DFT results

HSE06 ΔSCF on r2SCAN+rVV10 geometries gives a C atom (bonded to 3 H and Si; one of 3 alike) of intact adsorbed SiHMe3 on bare monoclinic ZrO2(-111) (coverage 0.75 per nm²) (remark: not checked against measurements; at best metastable, as a reacted form is lower) a core-level C 1s binding-energy shift (relative to C bonded to 3 H and Si in gaseous SiHMe3) of -0.21 eV. PBEsol ΔSCF on r2SCAN+rVV10 geometries gives a C atom (in a molecule with no bond to the surface; bonded to N and 3 C; one of 2 alike) of intact adsorbed Mo(NtBu)2(NMe2)2 on (0001) surface of β-Si₃N₄ with NH₂ and NH coverages of 6.0 and 6.0 nm⁻² (adsorbate coverage of 0.67 per nm²) (remark: not checked against measurements) a core-level C 1s binding-energy shift (relative to C bonded to N and 3 C in gaseous Mo(NtBu)2(NMe2)2) of -0.40 eV. PBEsol ΔSCF on r2SCAN+rVV10 geometries gives a C atom (bonded to 3 H and N; one of 8 alike) of intact adsorbed Zr(NMe2)4 on hydroxylated α-Al₂O₃(0001) slab carrying 15.3 bridging OH groups per square nanometer of surface (adsorbate coverage of 0.73 per nm²) (remark: not checked against measurements) a shift in C 1s binding energy from C bonded to 3 H and N in gas-phase Zr(NMe2)4 (mean over 8 atoms) of -1.21 eV. r2SCAN ΔSCF on r2SCAN+rVV10 geometries gives a C atom (bonded to H and 2 C, and to 3 Ta of the surface; one of 2 alike) of intact adsorbed HfCp(NMe2)3 on bare Ta(110) (coverage 0.81 per nm²) (remark: not checked against measurements; partly dissociated, with a bond stretched by over 18%) a core-level C 1s binding-energy shift (relative to C bonded to H, 2 C and Hf in gaseous HfCp(NMe2)3, after adding the adsorbate-free surface's work function) of -0.35 eV, an initial-state part of the C 1s shift (relative to C bonded to H, 2 C and Hf in gaseous HfCp(NMe2)3, after adding the adsorbate-free surface's work function) of 2.31 eV and a final-state (screening) part of the C 1s shift (relative to C bonded to H, 2 C and Hf in gaseous HfCp(NMe2)3, after adding the adsorbate-free surface's work function) of -2.66 eV.